Computed values

r2SCAN molecular dynamics gives the recoil ejection of Pd from the surface of bare Pd(111) surface (one recoil event of 5.729 eV, momentum normal to the surface and toward the vacuum, outermost Pd held to the surface by 9 Pd–Pd bonds, 0.79 nm² cell at 0 K) a force pulling the Pd back (at 159.88 fs) of 0.75 eV/Å and a force pulling the Pd back (at 207.88 fs) of 0.36 eV/Å.